Simulation summary

Within r²SCAN+U, bismuth cobaltite [Pbcm] is found to have a density of 7.93 g/cm³.

strontium iron tungstate [P21/c] was studied in r²SCAN+U, where its density equals 6.70 g/cm³.

Fe3Al2Si3 [P-1] was studied in GGA-PBE, where its density equals 5.17 g/cm³, its energy above competing phases equals -39 meV/atom and its cohesive energy equals 4.89 eV/atom.

BeMnO2 [P-4m2] was studied in r²SCAN+U+rVV10, where its density equals 4.22 g/cm³ and its energy above competing phases equals 149 meV/atom.

L12 ZrIr3 [Pm-3m] was studied in r²SCAN, where its density equals 17.92 g/cm³, its energy above competing phases equals -129 meV/atom, its cohesive energy equals 7.57 eV/atom and its states at Fermi level equals 0.63 per eV per atom.

Nb2SbN2 [I4/mmm] was studied in r²SCAN+rVV10, where its density equals 7.73 g/cm³, its energy above competing phases equals 379 meV/atom, its cohesive energy equals 5.94 eV/atom and its states at Fermi level equals 0.37 per eV per atom.

Within r²SCAN, Ag2CuF4 [Cmce] is found to have a density of 6.43 g/cm³, an energy above competing phases of 39 meV/atom and a cohesive energy of 3.30 eV/atom.

ThMn12B6 [C2/m] was studied in r²SCAN, where its density equals 7.38 g/cm³, its energy above competing phases equals 75 meV/atom, its cohesive energy equals 4.53 eV/atom and its states at Fermi level equals 0.56 per eV per atom.

MgCoFe4O8 [F-43m] was studied in r²SCAN+U, where its density equals 4.76 g/cm³ and its energy above competing phases equals 25 meV/atom.

LaW2Os2B4 [P-4] was studied in GGA-PBE, where its density equals 12.68 g/cm³, its energy above competing phases equals 124 meV/atom, its cohesive energy equals 7.27 eV/atom and its states at Fermi level equals 0.58 per eV per atom.

1T-zirconium ditelluride was studied in r²SCAN+rVV10, where its density equals 6.20 g/cm³, its energy above competing phases equals -72 meV/atom, its cohesive energy equals 4.72 eV/atom and its states at Fermi level equals 0.20 per eV per atom. In the lab, it shows a density of 6.38 g/cm³ and a cohesive energy of 4.58 eV per atom (heats of formation).

Ni13O14 [R-3] was studied in r²SCAN+U, where its density equals 6.51 g/cm³ and its states at Fermi level equals 0.24 per eV per atom.

LaI2Br [P-1] was studied in r²SCAN+rVV10, where its density equals 5.37 g/cm³, its energy above competing phases equals 27 meV/atom and its cohesive energy equals 4.08 eV/atom.

Li3Ni4MnO8 [I4/mmm] was studied in r²SCAN, where its density equals 5.40 g/cm³, its energy above competing phases equals 50 meV/atom, its cohesive energy equals 4.70 eV/atom and its states at Fermi level equals 0.20 per eV per atom.

Within r²SCAN+rVV10, Sc2InCl2F5 [Amm2] is found to have a density of 2.99 g/cm³ and a cohesive energy of 5.18 eV/atom.

Rb2TcOF4 [Cmc21] was studied in r²SCAN, where its density equals 3.73 g/cm³, its energy above competing phases equals 134 meV/atom and its cohesive energy equals 4.29 eV/atom.

Within r²SCAN, BaMnSb2 [I4/mmm] is found to have a density of 5.84 g/cm³, a cohesive energy of 3.40 eV/atom and a states at Fermi level of 0.135 per eV per atom.

HeNiO2 [R-3m] was studied in r²SCAN+rVV10, where its density equals 3.46 g/cm³ and its cohesive energy equals 3.32 eV/atom.

Rh3Tl4Pb2 [I4/mcm] was studied in r²SCAN, where its density equals 13.08 g/cm³, its cohesive energy equals 3.42 eV/atom and its states at Fermi level equals 0.51 per eV per atom.

Re3N7 [P-421m] (no spin) was studied in GGA-PBE, where its density equals 6.27 g/cm³ and its cohesive energy equals 5.65 eV/atom.

Within r²SCAN, Au2In2Sn [P63/mmc] is found to have a density of 10.55 g/cm³, an energy above competing phases of 9 meV/atom, a cohesive energy of 3.21 eV/atom and a states at Fermi level of 0.35 per eV per atom.

Within GGA-PBE, BeC4O [P3m1] is found to have a density of 3.26 g/cm³ and a cohesive energy of 6.76 eV/atom.

Within r²SCAN+U+rVV10, NiMn12Cl21F5 [P1] is found to have a density of 3.05 g/cm³ and an energy above competing phases of 36 meV/atom.

Within GGA-PBE, TlCrICl2 [I4/m] is found to have a density of 4.64 g/cm³, an energy above competing phases of 31 meV/atom and a cohesive energy of 2.93 eV/atom.

Within r²SCAN, Sc7Cu2Te2 [Imm2] is found to have a density of 4.76 g/cm³, an energy above competing phases of 16 meV/atom, a cohesive energy of 4.28 eV/atom and a states at Fermi level of 0.77 per eV per atom.

LuMnAsSe [Pmmn] was studied in r²SCAN, where its density equals 7.28 g/cm³ and its cohesive energy equals 4.50 eV/atom.

Within GGA-PBE, ReSi [Pm-3m] is found to have a density of 13.34 g/cm³, a cohesive energy of 6.35 eV/atom and a states at Fermi level of 0.59 per eV per atom. Experimentally, ReSi (FeSi type (B20), P213) has a density of 13.4 g/cm³.

Zr3Ir2Si [Fd-3m] was studied in r²SCAN, where its density equals 10.63 g/cm³, its energy above competing phases equals 100 meV/atom, its cohesive energy equals 6.90 eV/atom and its states at Fermi level equals 0.68 per eV per atom.

cesium hexachlorotantalate(V) [C2/c] was studied in r²SCAN, where its density equals 3.63 g/cm³, its energy above competing phases equals -84 meV/atom and its cohesive energy equals 3.91 eV/atom.

CsAlTe2 [C2/c] was studied in GGA-PBE, where its density equals 3.95 g/cm³, its energy above competing phases equals -89 meV/atom and its cohesive energy equals 3.10 eV/atom.

Within r²SCAN+rVV10, NaSnS2 [R-3m] is found to have a density of 3.95 g/cm³, an energy above competing phases of 88 meV/atom, a cohesive energy of 3.52 eV/atom and a states at Fermi level of 0.55 per eV per atom.

Within r²SCAN, CsCu2F7 [Cmmm] is found to have a density of 4.56 g/cm³, an energy above competing phases of 10 meV/atom and a cohesive energy of 3.44 eV/atom.